DFT results

[transition-state theory with Eckart tunneling on PW6B95-D3(BJ)//ωB97X-D3(BJ)] formation of W(C2H5)I(CO)5 from W(CO)5 and CH3CH2I by gas-phase oxidative addition (remark: the same calculation in ωB97M-V missed its lab check on rates; may be far slower at low pressure; backside and radical paths weren't searched): log10 of the rate constant in cm³ molecule⁻¹ s⁻¹ (100 °C, high-pressure limit) = -20.2, log10 of the rate constant in cm³ molecule⁻¹ s⁻¹ (200 °C, high-pressure limit) = -19.1, log10 of the rate constant in cm³ molecule⁻¹ s⁻¹ (300 °C, high-pressure limit) = -18.3, log10 of the rate constant in cm³ molecule⁻¹ s⁻¹ (400 °C, high-pressure limit) = -17.8
[transition-state theory with Eckart tunneling on PBE0-D3(BJ)//ωB97X-D3(BJ)] AlH(CH2)(CH3) + HCl abstraction channel of the gas-phase Cl + AlH(CH3)2 reaction (remark: in ωB97M-V at 300 °C it's limited by collisions, so only an upper bound; overstated, as the saddle lies below the reactants; the pair may be trapped as a complex): log10 of the rate constant in cm³ molecule⁻¹ s⁻¹ (100 °C, high-pressure limit) = -9.3, log10 of the rate constant in cm³ molecule⁻¹ s⁻¹ (200 °C, high-pressure limit) = -9.3, log10 of the rate constant in cm³ molecule⁻¹ s⁻¹ (300 °C, high-pressure limit) = -9.2, log10 of the rate constant in cm³ molecule⁻¹ s⁻¹ (400 °C, high-pressure limit) = -9.2